| Formula | Space group | System | Method | Remark | Result |
|---|---|---|---|---|---|
| Pt2Si | I4/mmm | free-standing 2.96 nm thick (101) film, 27 atomic layers, both faces Pt-terminated and cut 0.82 Å above the next Si layer, 300 K, current along [1-1-1] | r2SCAN meta-GGA | not checked against measurements | width-normalized ballistic conductance at ΔEF = -0.2 eV 17.9 G₀/nm; width-normalized ballistic conductance at ΔEF = -0.1 eV 17.7 G₀/nm; width-normalized ballistic conductance at ΔEF = +0.1 eV 18.2 G₀/nm; width-normalized ballistic conductance at ΔEF = +0.2 eV 18.6 G₀/nm |
| gas-phase conversion of GeH4 to GeH3PH2 via protonolysis by PH3 with release of H2 | - | - | transition-state theory with Eckart tunneling on PBE0-D3(BJ)//ωB97X-D3(BJ) | the same calculation in ωB97M-V missed its lab check on rates | log10 of the bimolecular rate constant in cm³/(molecule·s) at 100 °C (high-pressure limit) -43.1; log10 of the bimolecular rate constant in cm³/(molecule·s) at 200 °C (high-pressure limit) -36.9; log10 of the bimolecular rate constant in cm³/(molecule·s) at 300 °C (high-pressure limit) -32.6; log10 of the bimolecular rate constant in cm³/(molecule·s) at 400 °C (high-pressure limit) -29.4 |
| rutile GeO2 | P42/mnm | As on Ge's site, charge 0, spin 1/2, about D2h symmetry, nucleus: O with 3 Ge at 1.88 to 1.89 Å, 4.35 Å from the atom with the most spin, mean of 2 alike | DD-PBE0 on HSE06 geometries | this charge is never the stable one | a_iso(¹⁷O) -18.5 MHz; ¹⁷O dipolar hyperfine coupling T (A∥ = a_iso + 2T) -1.73 MHz; eQV_zz/h at the ¹⁷O nucleus 7.96 MHz; ∫(ρ↑ − ρ↓) dV over the atom's Voronoi cell 0.011 electrons |
| RuSi | Pm-3m | Hf on Si's site | RPBE on r2SCAN geometries | not checked against measurements | solution energy of Hf relative to bulk Hf and bulk Si 0.02 eV |
| gallium zinc oxide (amorphous, 5 Ga per 1 Zn) | - | O atom (bonded to 3 Ga; 3.43 Å from the defect) at interstitial H (charge -1; as a hydroxyl; nearest metals Ga at 2.4 Å, Zn at 2.5 Å, Zn at 2.5 Å, Ga at 2.6 Å and Ga at 2.7 Å) | HSE06 on r2SCAN geometries | such values missed their lab check; a learned potential made the glass; metals trap two of the electrons; includes a lasting rearrangement of the glass | ¹⁷O NMR quadrupolar coupling parameter C_Q 4.99 MHz |
| Cu | Fm-3m, #225 | ordered alloy formed by replacing 1 out of every 16 Cu atoms with As, charge-neutral Cu15As supercell (Im-3m) under uniaxial tensile stress along [110] | RPBE | - | true stress at 1% elongation 1.03 GPa; true stress at 2.5% elongation 2.23 GPa; true stress at 5% elongation 3.48 GPa; true stress at 6.2% elongation 3.78 GPa; true stress at 6.9% elongation 3.84 GPa; true stress at 7.5% elongation 3.90 GPa |
| bare Rh(111) surface | - | ordered monolayer of the carboxylic acid C8H8O2 (R-COOH → RCOO* + ½ H2, R = benzyl) | rev-vdW-DF2 | this kind of calculation missed its lab check | grafting density σ with minimum energy per molecule (σ = 3.22, 4.02 or 4.6) 4.02 molecules/nm² |
| complex between the products NiBrCl and HCl of the gas-phase NiCl2 + HBr protolysis | - | in the S = 1 spin state | ωB97X-D3(BJ) | - | H–Cl distance (bond formed in the reaction) 1.29 angstrom; MBO of the H–Cl bond that forms in the reaction 0.94 |
| ferroelectric orthorhombic HfO2 | - | tantalum dopant on a hafnium site paired with an yttrium dopant on a hafnium site, charge +1, spin 1/2, about C1 symmetry, nucleus: Hf with 7 O at 2.03 to 2.28 Å, 4.53 Å from the atom with the most spin | DD-PBE0 on HSE06 geometries | the electron may be partly the host's own; the isotropic part lacks core polarization | ¹⁷⁷Hf Fermi contact hyperfine interaction 2.26 MHz; axial part (A∥ − A_iso)/2 of the ¹⁷⁷Hf hyperfine tensor 2.09 MHz |
| amorphous Al3O3N with one added Rh atom | - | +1 charge state, Fermi level at the middle of the gap, averaged over supercells using the most stable site in each | PBEsol on r2SCAN geometries | not checked against measurements; a learned potential made the glass | solution energy with bulk rhodium as the reference state 2.53 eV; solution energy relative to a free Rh atom -4.15 eV |
| a-InGaZnO (In:Ga:Zn = 2:1:3) | - | Zn atom (bonded to 5 O at 2.04 to 2.16 Å), pristine, quenched model 6 | r2SCAN meta-GGA | such values missed their lab check; a learned potential made the glass | ⁶⁷Zn C_Q 17.3 MHz; asymmetry parameter η of the electric field gradient tensor 0.67 |
| indium zinc oxide (amorphous, 5 In per 1 Zn) | - | In atom (bonded to 5 O and 1 H; to 6 O without the defect; 2.13 Å from the defect) at an O vacancy with one H 3.4 Å away (charge -1; as H on metal; the missing O was bonded to 3 In and 1 Zn; the metals nearest to the vacant site are In at 1.7 Å, In at 2.0 Å, In at 2.4 Å, In at 2.5 Å and Zn at 3.7 Å) | r2SCAN meta-GGA | such values missed their lab check, which had only other elements; a learned potential made the glass; the structure isn't a minimum in HSE06; it may ionize in a larger cell; metals trap two of the electrons, and in HSE06 such forms are almost never as stable as charge +1 | indium-115 quadrupolar coupling C_Q 252 MHz; asymmetry parameter η of the electric field gradient tensor 0.52 |
| Ru(CO)5 adsorbed on Ru(0001) precovered with 5.0 O per nm² | - | 1.59 nm² cell | optB88-vdW//rev-vdW-DF2 | the same calculation in rev-vdW-DF2 missed its lab check on clean surfaces; a ligand is bound by another atom than usual; an adsorbed state may be short-lived | adsorption energy (negative values indicate binding) -3.41 eV |
| diamond cubic Si | Fd-3m, #227 | bismuth on a lattice site paired with carbon on a lattice site, lowest formation energy configuration for each q | DD-r2SCAN | - | algebraically smallest eigenvalue of Pij, the elastic dipole tensor, in the -1 charge state with EF at the valence-band edge (positive if the crystal expands) -9.9 eV; elastic dipole P_mid (intermediate eigenvalue, positive for outward expansion of the crystal), charge -1, EF = VBM -9.9 eV; highest elastic dipole principal value for the defect with charge -1, Fermi level at the top of the valence band (expansion positive) 8.1 eV |
| the reaction SiH* → H* + Si* on Si-terminated Mo3Si(110) precovered with 5.9 O per nm² | - | 1.35 nm² cell | harmonic transition-state theory on rev-vdW-DF2 | this method missed its lab check on clean surfaces' barriers; the layer rearranges into a higher form than its reference, and a lower one may exist | decadic logarithm of the forward rate coefficient in s⁻¹ at 200 °C 8.2; decadic logarithm of the forward rate coefficient in s⁻¹ at 300 °C 9.0; decadic logarithm of the forward rate coefficient in s⁻¹ at 400 °C 9.6; log10 of the reverse reaction rate per site in s⁻¹ at unit coverages and 300 °C 9.7 |
| the aqueous cleavage of the In-O bond of In(OH)2(H2O)-OSi(OH)3 (a cluster model of a silicate of In) by H3PO4 | - | 3 further explicit waters, etchant at 1 mol/L, a path on which the metal first binds the new group | LC-ωPBE-D3(BJ)/SMD//B3LYP-D4 | this method missed its lab check; includes the metal's uptake of water; the metal may hold too few waters; forms with a further bridge, which can be much lower, were left out | Gibbs free energy of association of the separated reactants into the reactant complex at 25 °C -59.9 kJ mol⁻¹; Gibbs free energy of the first transition state (In-O bond formation) relative to the separated reactants at 25 °C -39.7 kJ mol⁻¹; G_rel of the 1st intermediate (intact bond, new metal-bound group other than H2O, T = 25 °C, referenced to separated reactants) -89.1 kJ mol⁻¹; free energy of the second transition state (2 hydrogen transfers) with respect to the isolated reactants at 25 °C -63.4 kJ mol⁻¹; G(INT2) − G(separated reactants) at 25 °C (bond intact, new non-aqua ligand on the metal) -75.5 kJ mol⁻¹; ΔG(TS3, In–O cleavage) vs. separated reactants at 25 °C -38.3 kJ mol⁻¹ |
| clean β-Si3N4 (0001) surface after reconstruction | - | one impact of a neutral 15 eV Ar atom, normal incidence, impact line 1.78 Å from a N atom 0.8 Å below the top and 0.46 Å from a Si atom 1.9 Å below the top, slab at 0 K | r2SCAN molecular dynamics | not checked against measurements; one trajectory, not a mean | kinetic energy retained by the reflected argon 4.18 eV; percentage of initial kinetic energy retained by the reflected argon 27.8 %; angle of emergence of the backscattered Ar from the normal 13 °; angle between the incident and final velocities of the scattered Ar 167 ° |
| pristine Ge(100) in the p(2×2) asymmetric-dimer structure | - | band of the antisymmetric C-H stretch of CH3 bonded to N (the lower in wavenumber of 2 such; 2 modes per cell) at the reacting site after the step Hf(NMe2)4 → Hf(NMe2)3* + NMe2*, A_cell = 1.3 nm² | r2SCAN+rVV10 | the product may have lower forms | intensity-weighted mean harmonic frequency 3002 cm^-1; Morse-corrected vibrational frequency 2872 cm^-1; harmonic wavenumber ν̃ of the deuterated analogue (D instead of H) 2224 cm^-1 |
| aqueous-phase reaction of two molecules of HF with the low-k SiCOH model cluster Si(OSiH3)(CH3)2–OSiH3 that breaks the Si–O bond | - | with 3 extra waters treated explicitly, 1 mol L⁻¹ preassembled etchant, direct pathway involving no adduct | r2SCAN-D4/SMD//B3LYP-D4 | this method missed its lab check | Gibbs energy of activation at 25 °C taken as the largest increase from the reactants or any preceding minimum 70.9 kJ mol⁻¹; base-10 logarithm of the per-bond Eyring rate in s⁻¹ at 25 °C and a pre-associated etchant concentration of 1 mol L⁻¹ 0.4 |
| SiCl4(ad) → SiCl3(ad) + Cl(ad) on NiSi(111) (Ni/Si-terminated) with dmap precoverage 1.9 nm⁻² | - | 1.54 nm² cell, dmap: 1-dimethylamino-2-propoxide | rev-vdW-DF2 | the layer has a lower arrangement that the search missed; DFT didn't follow the whole path | length of the breaking Si-Cl bond in the transition state 2.10 angstrom; imaginary frequency of the transition state (magnitude, rigid slab) 96 cm^-1; net charge on the adsorbate at the saddle point (Bader partitioning) -0.26 e; ZPVE correction to the forward barrier height -0.02 eV |
| Si2H6* splitting into 2 SiH3* on Si-terminated TaSi2(10-12) precovered with 6.5 I per nm² | - | lateral cell area: 1.53 nm² | rev-vdW-DF2 | this method missed its lab check on clean surfaces' barriers; the surface itself rearranges; the layer rearranges into a higher form than its reference, and a lower one may exist; the search may have missed a lower arrangement of the layer; any barrier to entering the layer is left out; no saddle, and the path may rise further | E_max of the proposed path vs. gas-phase reactant 1.29 eV |
| Hf(NMe2)4 adsorbed on fluorinated hexagonal La2O3(0001), with 15.0 F per nm² | - | adsorbed without dissociation, 0.83/nm² | r2SCAN+rVV10 | one of several forms of this termination; the surface is metastable, as it has a lower form | total Bader charge summed over the adsorbate atoms, net of nuclear charge 0.19 e; VL shift upon adsorption -0.78 eV |
| O vacancy with added H near the interface of Al-doped HfO2/SiO2 on Si(001) | - | 0.5 Å into the amorphous SiO2 from interface 2, the first interface of SiO2 with HfO2 | HISS | one site in one model; the passivant doesn't stay bonded at the defect; includes a wider rearrangement of the stack; the same calculation in HSE06 missed its lab check | +1/-1 trap level above the silicon valence band edge 0.92 eV |
| hydrogen-free silicon oxycarbide glass with 9 atomic percent carbon (simulated as Si42C10O64) | - | reaction Si-O + HBr → Si-Br + H-O of one molecule with one Si-O bond, one typical bond, r = 1.63 Å, θ(Si–O–Si) = 134°, nearest neighbors of attacked Si: 4 O, of leaving O: 2 Si | rev-vdW-DF2 on r2SCAN+rVV10 geometries | not checked against measurements; the glass is a bond-switching model | pre-reaction complex (PRC) formation energy from the free gas molecule and the empty glass host -0.37 eV |
| HfZrO4 | Pc | Ga on Hf's site next to Ga on Hf's site, polar orthorhombic phase, Hf and Zr in alternate (001) planes, charge -1, spin 1/2, about C1 symmetry, nucleus: O with 2 Hf at 2.04 to 2.14 Å and 1 Zr at 2.15 Å, 4.92 Å from the atom with the most spin | r2SCAN on HSE06 geometries | this charge is never the stable one | eQV_zz/h at the ¹⁷O nucleus 1.13 MHz; ∫(ρ↑ − ρ↓) dV over the atom's Voronoi cell 0.025 electrons |
| amorphous Si2N2O with 1.7 NH2/nm², 3.4 OH/nm² and 3.4 NH/nm², after uptake of 0.8 HF/nm² | - | A = 1.18 nm² per surface cell | r2SCAN+rVV10 | a rebuilt layer, which a real surface needn't reach; from a provisional projection; one patch of a glass that a learned potential made; the starting surface has a lower form | mean ICOHP of the intact back bonds to N, O before the modification (surface Si bonded to 1 F of the added atoms) -8.08 eV; mean ICOHP of the intact back bonds to N, O after the modification (surface Si bonded to 1 F of the added atoms) -8.43 eV |
| gaseous guan | - | name: the neutral radical of the N,N'-diisopropyl-2-dimethylamidoguanidinato ligand | binary-encounter-Bethe (BEB) theory on G0W0 levels//ωB97X-D3(BJ) | not checked against measurements | σ_ion (total, electron impact, 70 eV) 32.4 Å²; σ_ion (total, electron impact, 100 eV) 31.6 Å²; σ_ion (total, electron impact, 200 eV) 25.1 Å²; σ_ion (total, electron impact, 500 eV) 14.7 Å²; σ_ion (total, electron impact, 1000 eV) 8.90 Å² |
| gallium zinc oxide (amorphous, 1 Ga per 2 Zn) | - | Zn atom (bonded to 4 O; to 5 O without the defect; 2.31 Å from the defect) at an O vacancy holding one H (charge -1; as H on metal; the missing O was bonded to 1 Ga and 3 Zn; nearest metals Zn at 1.8 Å, Zn at 1.9 Å, Ga at 2.3 Å, Zn at 2.4 Å and Zn at 3.3 Å) | HSE06 on r2SCAN geometries | such values missed their lab check; a learned potential made the glass; metals trap two of the electrons, and in HSE06 such forms are almost never as stable as charge +1; includes a lasting rearrangement of the glass | ⁶⁷Zn C_Q -25.8 MHz |
| cubic GaAs | - | arsenic on the gallium site paired with a carbon dopant on an arsenic site, 0 charge state, C_3v configuration | RPBE at r2SCAN's lattice | - | C–As bond length at the defect (64-site supercell, single k-point) 2.062 angstrom |
| Zn2SnO4 | P4122 | interstitial Co | r2SCAN with HSE06 band edges | a lower state may be missing; less sure for a partly filled d or f shell; a charge may not be stable; an unsure finite-size correction; the carriers may be the host's own; the host's gap may be too narrow; the guest may have taken a host atom's site | (4+/3+) level relative to the valence band maximum 0.21 eV; (4+/3+) level's depth below the conduction band minimum 3.06 eV |
| wurtzite ZnO | P63mc | S on O's site next to a vacancy of O, charge +1, spin 1/2, about Cs symmetry, nucleus: Zn with 3 O at 1.91 to 1.94 Å, 3.51 Å from the atom with the most spin | PBEsol on HSE06 geometries | this charge is never the stable one; the isotropic part lacks core polarization | ⁶⁷Zn isotropic hyperfine interaction A_iso 15.3 MHz; ⁶⁷Zn anisotropic hyperfine constant b (A∥ = a + 2b) 2.14 MHz |
| single Co adatom on Ta(110) with Pd in a quarter of its top layer | - | - | transition-state theory on r2SCAN+rVV10 | not checked against measurements; a lower route may have been missed; functionals disagree on its spin; the added element's arrangement is assumed; the prefactor is assumed, and may be tenfold off | adatom-surface atom exchange rate per path at 25 °C 0.00010 s⁻¹; adatom-surface atom exchange rate per path at 100 °C 0.21 s⁻¹; adatom-surface atom exchange rate per path at 250 °C 1300 s⁻¹; adatom-surface atom exchange rate per path at 400 °C 170000 s⁻¹ |